Computed values

| formula | symmetry | system | theory | result |
|---|---|---|---|---|
| hexagonal Sn₃P₄ | P6₃/m, no. 176 | - | DFT (PBE) | lowest Γ-point phonon frequency excluding acoustic modes (imaginary reported as negative) -146.1 cm⁻¹ |
| BaSnS2 | P21/c | - | r2SCAN meta-GGA | lowest Γ-point phonon frequency excluding acoustic modes (imaginary reported as negative) 25.41 cm⁻¹; orientationally averaged electronic relative permittivity εr,∞ 6.279; direction-averaged n(0) 2.506 |
| trigonal YSc₂N₃ | P3̄m1, no. 164 | under uniaxial strain of -0.8% in the [11̄00] direction | DFT (PBE) | lowest Γ-point phonon frequency excluding acoustic modes (imaginary reported as negative) 143.3 cm⁻¹ |
| hexagonal InGaS₂ | P6₃mc, no. 186 | - | PBE+D3(BJ) | lowest Γ-point phonon frequency excluding acoustic modes (imaginary reported as negative) 21.75 cm⁻¹ |
| Sn3SSeTe | P3m1 | - | DFT (PBEsol) | lowest Γ-point phonon frequency excluding acoustic modes (imaginary reported as negative) 34.37 cm⁻¹ |
| orthorhombic TaVSe₅ | Cmmm, no. 65 | - | PET-MAD-S 1.6 (machine-learned potential) | lowest Γ-point phonon frequency excluding acoustic modes (imaginary reported as negative) -128.4 cm⁻¹ |
| tetragonal MgGeO₂ | P4mm, no. 99 | - | rev-vdW-DF2 | lowest Γ-point phonon frequency excluding acoustic modes (imaginary reported as negative) 61.88 cm⁻¹ |
| h-boron nitride | - | ε_biax = +1.5% in the (0001) plane, all other strains zero | DFT-LDA | lowest Γ-point phonon frequency excluding acoustic modes (imaginary reported as negative) 46.20 cm⁻¹ |